Computed values

When Sr2ScP2 (Ibam) is calculated with r²SCAN+rVV10, the mean net atomic charge of Sr from Bader analysis is 1.38 e, the mean net atomic charge of Sc from Bader analysis is 1.41 e and the mean net atomic charge of P from Bader analysis is -2.08 e.
When MgCrAu14 (P4/mmm) is calculated with DFT (r2SCAN), the mean net atomic charge of Mg from Bader analysis is 1.66 e, the mean net atomic charge of Cr from Bader analysis is 1.03 e and the mean net atomic charge of Au from Bader analysis is -0.19 e.
We ran r²SCAN+rVV10 on C16H11NO3 (P-1) and found that its mean net atomic charge of C from Bader analysis is 0.20 e, its mean net atomic charge of H from Bader analysis is 0.16 e, its mean net atomic charge of O from Bader analysis is -1.21 e and its mean net atomic charge of N from Bader analysis is -1.34 e.
When AuBi2Sb2 (C2/m) is calculated with r²SCAN+rVV10, the mean net atomic charge of Au from Bader analysis is -0.62 e, the mean net atomic charge of Bi from Bader analysis is 0.18 e and the mean net atomic charge of Sb from Bader analysis is 0.13 e.
We ran DFT (r2SCAN) on NaAlB14 (Imma) and found that its mean net atomic charge of Na from Bader analysis is 0.85 e, its mean net atomic charge of Al from Bader analysis is 2.44 e and its mean net atomic charge of B from Bader analysis is -0.24 e.
We ran r²SCAN+rVV10 on Ag3HBr4 (P2_1) and found that its mean net atomic charge of Ag from Bader analysis is 0.49 e, its mean net atomic charge of H from Bader analysis is 0.24 e and its mean net atomic charge of Br from Bader analysis is -0.43 e.
We ran DFT (r2SCAN) on CsCo2As2 (I4/mmm) and found that its mean net atomic charge of Cs from Bader analysis is 0.72 e, its mean net atomic charge of Co from Bader analysis is 0.13 e and its mean net atomic charge of As from Bader analysis is -0.49 e.
When ZrHg (P4/mmm) is calculated with DFT (r2SCAN), the mean net atomic charge of Zr from Bader analysis is 1.24 e and the mean net atomic charge of Hg from Bader analysis is -1.24 e.
When MgZr2Rh4Zn (R-3m) is calculated with DFT (r2SCAN), the mean net atomic charge of Mg from Bader analysis is 1.58 e, the mean net atomic charge of Zr from Bader analysis is 1.68 e, the mean net atomic charge of Rh from Bader analysis is -1.29 e and the mean net atomic charge of Zn from Bader analysis is 0.22 e.
We ran DFT (r2SCAN) on NiSn6Bi (C2/m) and found that its mean net atomic charge of Ni from Bader analysis is -0.59 e, its mean net atomic charge of Sn from Bader analysis is 0.14 e and its mean net atomic charge of Bi from Bader analysis is -0.22 e.
When iron tetraboride (P6_3/mmc) is calculated with DFT (r2SCAN), the mean net atomic charge of Fe from Bader analysis is 0.41 e and the mean net atomic charge of B from Bader analysis is -0.10 e.
We ran DFT (r2SCAN) on trigonal barium silicide (P-3m1) and found that its mean net atomic charge of Ba from Bader analysis is 1.14 e and its mean net atomic charge of Si from Bader analysis is -0.57 e.
When Y2NiGa3 (Cm) is calculated with DFT (r2SCAN), the mean net atomic charge of Y from Bader analysis is 1.61 e, the mean net atomic charge of Ni from Bader analysis is -0.94 e and the mean net atomic charge of Ga from Bader analysis is -0.76 e.
When NdCo2Si2 (I4/mmm) is calculated with DFT (r2SCAN), the mean net atomic charge of Nd from Bader analysis is 1.54 e, the mean net atomic charge of Co from Bader analysis is -0.57 e and the mean net atomic charge of Si from Bader analysis is -0.20 e.
When HfTi2Ru (Immm) is calculated with DFT (r2SCAN), the mean net atomic charge of Hf from Bader analysis is 0.78 e, the mean net atomic charge of Ti from Bader analysis is 0.74 e and the mean net atomic charge of Ru from Bader analysis is -2.26 e.
When GdPSe2S2 (P-1) is calculated with r²SCAN+rVV10, the mean net atomic charge of Gd from Bader analysis is 1.90 e, the mean net atomic charge of P from Bader analysis is 1.10 e, the mean net atomic charge of Se from Bader analysis is -0.62 e and the mean net atomic charge of S from Bader analysis is -0.88 e.
When Tl6AtBr5 (C2/m) is calculated with r²SCAN+rVV10, the mean net atomic charge of Tl from Bader analysis is 0.64 e, the mean net atomic charge of At from Bader analysis is -0.50 e and the mean net atomic charge of Br from Bader analysis is -0.67 e.
We ran DFT (r2SCAN) on HfTiAsP (P-6m2) and found that its mean net atomic charge of Hf from Bader analysis is 1.73 e, its mean net atomic charge of Ti from Bader analysis is 1.48 e, its mean net atomic charge of As from Bader analysis is -1.40 e and its mean net atomic charge of P from Bader analysis is -1.81 e.
We ran DFT (r2SCAN) on RbKCeF6 (P-31c) and found that its mean net atomic charge of Rb from Bader analysis is 0.93 e, its mean net atomic charge of K from Bader analysis is 0.91 e, its mean net atomic charge of Ce from Bader analysis is 2.61 e and its mean net atomic charge of F from Bader analysis is -0.74 e.
We ran r²SCAN+U+rVV10 on CaMnSnBr6 (P-31c) and found that its mean net atomic charge of Ca from Bader analysis is 1.56 e, its mean net atomic charge of Mn from Bader analysis is 1.36 e, its mean net atomic charge of Sn from Bader analysis is 1.25 e and its mean net atomic charge of Br from Bader analysis is -0.70 e.
When MgCu15Zn4 (P4/mmm) is calculated with DFT (r2SCAN), the mean net atomic charge of Mg from Bader analysis is 1.58 e, the mean net atomic charge of Cu from Bader analysis is -0.17 e and the mean net atomic charge of Zn from Bader analysis is 0.23 e.
We ran DFT (r2SCAN) on Mg2Rh12As7 (P-6) and found that its mean net atomic charge of Mg from Bader analysis is 1.65 e, its mean net atomic charge of Rh from Bader analysis is -0.27 e and its mean net atomic charge of As from Bader analysis is -0.01 e.
We ran DFT (r2SCAN) on Sc5Pd4Ga (P4/mmm) and found that its mean net atomic charge of Sc from Bader analysis is 1.57 e, its mean net atomic charge of Pd from Bader analysis is -1.62 e and its mean net atomic charge of Ga from Bader analysis is -1.37 e.
When Ca8Rh2Au3 (Cmmm) is calculated with DFT (r2SCAN), the mean net atomic charge of Ca from Bader analysis is 1.27 e, the mean net atomic charge of Rh from Bader analysis is -2.50 e and the mean net atomic charge of Au from Bader analysis is -1.72 e.